{"compound": "amorphous Ga-Zn oxide (Ga:Zn = 5:1)", "system": "O atom (bonded to 3 Ga; 3.82 Å from the defect) at interstitial H (charge -1; as a hydroxyl; nearest metals Ga at 2.4 Å, Zn at 2.5 Å, Zn at 2.5 Å, Ga at 2.6 Å and Ga at 2.7 Å)", "method": "LAK on r²SCAN geometries", "remark": "such values missed their lab check; a learned potential made the glass; metals trap two of the electrons; includes a lasting rearrangement of the glass", "¹⁷O quadrupole coupling constant (C_Q) [MHz]": 4.90}
{"compound": "amorphous InGaZnO₄ with a low mass density of 5.53 g cm⁻³", "system": "O atom (bonded to 2 In and 1 Zn; 3.45 Å from the defect) at an O vacancy with one H 3.2 Å away (charge -1; as H on metal; the missing O was bonded to 3 In and 1 Ga; the metals nearest to the vacant site are Zn at 1.4 Å, In at 1.8 Å, In at 2.3 Å, Ga at 3.0 Å and Ga at 3.5 Å)", "method": "r²SCAN", "remark": "such values missed their lab check; a learned potential made the glass; metals trap two of the electrons, and in HSE06 such forms are almost never as stable as charge +1; includes a lasting rearrangement of the glass", "¹⁷O quadrupole coupling constant (C_Q) [MHz]": 4.55, "quadrupole asymmetry parameter η": 0.73}
{"compound": "reconstructed clean monoclinic HfO₂(001) in which each replaced O then gave way to 2 Cl, at 5.7 per nm²", "system": "recoil ejection of HfCl4 from the surface, single trajectory, E_recoil = 3.703 eV, HfCl₄ with its bridging ligands kicked collectively along the outward normal, 1 Hf–O + 2 Cl–Hf bonds to the surface, Hf depth 1.98 Å below the top atom, cell area 1.06 nm², 0 K", "method": "r²SCAN molecular dynamics", "remark": "may be off, as the trajectory didn't conserve energy well", "potential energy gained by the system at time 497.03 fs [eV]": 2.77, "potential energy gained by the system at time 590.02 fs [eV]": 2.91}
{"compound": "amorphous In-Zn oxide (In:Zn = 5:1)", "system": "In atom (bonded to 6 O; 2.99 Å from the defect) at interstitial H (charge -1; as a hydroxyl; nearest metals Zn at 2.4 Å, In at 2.6 Å, In at 2.9 Å, In at 3.0 Å and In at 3.0 Å)", "method": "HSE06 on r²SCAN geometries", "remark": "such values missed their lab check, which had only other elements; a learned potential made the glass; the structure isn't a minimum in HSE06; it may ionize in a larger cell; metals trap two of the electrons, and in HSE06 such forms are almost never as stable as charge +1; includes a lasting rearrangement of the glass", "¹¹⁵In nuclear quadrupole coupling constant (C_Q) [MHz]": -137}
{"compound": "zinc blende GaN with Zn on 4.17% of the cation sites and Sn on 4.17% of the cation sites", "system": "stress-free, one quasi-random Ga44Zn2Sn2N48 cell", "method": "HSE06 on r²SCAN+rVV10 geometries", "remark": "not checked against measurements", "E_VBM − E_VBM(wurtzite), aligned at the anions [eV]": 0.36, "ΔE_c relative to wurtzite (anion-aligned) [eV]": -0.22}
{"compound": "zinc-blende GaAs", "space_group": "F-43m", "system": "Mg on Ga's site next to O on As's site, in its lowest form at each charge", "method": "r²SCAN", "P_min (q = -2, E_F at VBM), lowest principal value of the elastic dipole tensor P_ij (P > 0 for expansion) [eV]": -11.5, "intermediate principal value of the force dipole tensor (elastic dipole, positive for dilation of the crystal) in the -2 charge state, E_F at the valence band top [eV]": -10.3, "largest principal value of the elastic dipole tensor in charge state -2 with the Fermi level at the VBM (positive for lattice expansion) [eV]": 2.5}
{"compound": "gallium phosphide (GaP)", "space_group": "F4̄3m", "system": "Li interstitial at the Ga-core 30° Shockley partial dislocation, Burgers vector 1/6⟨112⟩, line along ⟨110⟩, glide plane (111), core structure: glide set, with its core atoms paired along the line, one defect per 15.4 Å of line", "method": "r²SCAN", "remark": "this method missed its lab check in Si; includes the potential of a charged line, which depends on the cell", "binding energy to the dislocation (positive = attractive) at a Fermi level 0.42 eV above the VBM [eV]": 0.78, "binding energy to the dislocation (positive = attractive) at a Fermi level 1.47 eV above the VBM [eV]": 0.78}
{"compound": "Si₂H₆* → 2 SiH₃* over Si-terminated tetragonal MoSi₂(112) bearing 16.9 F atoms/nm²", "system": "1.24 nm² of surface per periodic cell", "method": "optB88-vdW//rev-vdW-DF2", "remark": "the same calculation in rev-vdW-DF2 missed its lab check on clean surfaces' barriers; the surface itself rearranges; the layer has a lower arrangement that the search missed; the layer rearranges into a higher form than its reference, and a lower one may exist; may include a further rebuilding of the surface; only an estimate, as no saddle converged", "forward activation barrier from the adsorbed reactant [eV]": 3.77}
{"compound": "short-circuited Mo(110)/Pca2_1-Hf₀.₅Zr₀.₅O₂(001)/Mo(110) heterostructure", "system": "8 cation planes thick, ordered alloy, bcc Mo strained to fit the film, abrupt single-domain model, polarization counted from cubic fluorite, with Mg in place of all the outermost cations and 1 O removed for each outermost cation at its top interface, polarized away from the top interface, planes counted from the interface that the polarization points away from", "method": "r²SCAN+rVV10", "remark": "not checked against measurements; the film became distorted at an interface", "plane-resolved DOS at E = E_F in cation plane no. 1 [per eV per cation]": 0.015, "plane-resolved DOS at E = E_F in cation plane no. 2 [per eV per cation]": 0.0043, "plane-resolved DOS at E = E_F in cation plane no. 3 [per eV per cation]": 0.00043, "plane-resolved DOS at E = E_F in cation plane no. 4 [per eV per cation]": 3.4e-05, "plane-resolved DOS at E = E_F in cation plane no. 5 [per eV per cation]": 4.6e-05, "plane-resolved DOS at E = E_F in cation plane no. 6 [per eV per cation]": 0.00059}
{"compound": "shorted capacitor of wurtzite Al0.67Sc0.33N (0001) on Mo(110) and under Ru(0001)", "system": "8 cation planes thick, ordered alloy with zigzag chains of the rarer cation, bcc Mo and hcp Ru strained to fit the film, abrupt single-domain model, polarized toward the top interface", "method": "RPBE on r²SCAN+rVV10 geometries", "remark": "not checked against measurements", "electric field in the film perpendicular to the interfaces (positive in the polarisation direction) [MV/cm]": 2.9}
{"compound": "amorphous In-Ga-Zn-O (In:Ga:Zn = 1:1:2)", "system": "Zn atom (bonded to 5 O; 3.17 Å from the defect) at an O vacancy (charge +2; the missing O was bonded to 2 Ga and 1 Zn; nearest metals Zn at 2.6 Å, Ga at 2.9 Å, Ga at 3.0 Å, Zn at 3.1 Å and Zn at 3.2 Å)", "method": "r²SCAN", "remark": "not checked against measurements; a learned potential made the glass; includes a lasting rearrangement of the glass; without the cell's charged background, about 0.2 eV higher per unit of positive charge; with the core hole its sign may differ", "initial-state Zn 1s binding energy relative to the average for zinc in the defect-free film [eV]": -0.02, "initial-state ΔBE(Zn 1s) vs. the same atom without the defect [eV]": 0.32}
{"compound": "bare α-quartz SiO2(0001), closed by siloxane bridges", "system": "band of the rock of CH3 bonded to Si (mixed with the antisymmetric Si-C stretch of CH3 bonded to Si; the 3rd highest in wavenumber of 3 such; 2 modes per cell) at the reacting site after the step SiMe3(NMe2) → SiMe3* + NMe2*, 1.4 nm² cell", "method": "PBEsol", "remark": "not checked against measurements; the product may have lower forms; rough, from few k-points", "IR band intensity per simulation cell (sum over both field directions parallel to the surface) [km/mol]": 0.9}